DFT results

Q: What does DFT-PBEsol give for the (0001) surface of β-Si3N4 (P63/m) (4.4 Å film)?
A: The electron affinity χ is 4.6 eV.
As measured, Si3N4 (amorphous) has an electron affinity of 2.1 eV.